{"compound": "GaLaSe₂", "space_group": "Pmc2₁, No. 26", "method": "r²SCAN+rVV10", "formation energy [eV/atom]": -1.60}
{"compound": "InFrO₂", "space_group": "I4̄2d, No. 122", "method": "r2SCAN", "formation energy [eV/atom]": -1.62}
{"compound": "ScTiZn6", "space_group": "P-6m2", "method": "r2SCAN", "formation energy [eV/atom]": -0.26}
{"compound": "LuYN2", "space_group": "R-3m", "method": "r2SCAN", "formation energy [eV/atom]": -2.00}
{"compound": "MnPt₂Si", "space_group": "Cmcm, No. 63", "method": "r2SCAN", "formation energy [eV/atom]": -0.73}
{"compound": "Np₂RbF₈", "space_group": "C2/m, No. 12", "method": "r²SCAN+U", "formation energy [eV/atom]": -3.91}
{"compound": "FeAgRb₂Cl₆", "space_group": "Fm3̄m, No. 225", "method": "r²SCAN+U+rVV10", "formation energy [eV/atom]": -1.51}
{"compound": "Y4Te2SeS4", "space_group": "C2/m", "method": "r²SCAN+rVV10", "formation energy [eV/atom]": -2.06}
{"compound": "AgCu₇", "space_group": "Cmmm, No. 65", "method": "r2SCAN", "formation energy [eV/atom]": 0.06}
{"compound": "C₂₄H₃₀N₆O₆S₄", "space_group": "P1̄, No. 2", "method": "r²SCAN+rVV10", "formation energy [eV/atom]": -0.27}
{"compound": "delta-MgB₂H₈", "method": "r2SCAN", "formation energy [eV/atom]": -0.22}
{"compound": "Y₃Se₄", "space_group": "I4/mmm, No. 139", "method": "r²SCAN+rVV10", "formation energy [eV/atom]": -2.15}
{"compound": "CdAgKSe₂", "space_group": "Cmme, No. 67", "method": "r²SCAN+rVV10", "formation energy [eV/atom]": -0.76}
{"compound": "PdAs₂F₁₂", "space_group": "P1̄, No. 2", "method": "r²SCAN+rVV10", "formation energy [eV/atom]": -2.09}
{"compound": "PdNi₂Y₆", "space_group": "Immm, No. 71", "method": "r2SCAN", "formation energy [eV/atom]": -0.36}
{"compound": "Al₃ZnAu₄Y₂", "space_group": "P4̄m2, No. 115", "method": "r2SCAN", "formation energy [eV/atom]": -0.72}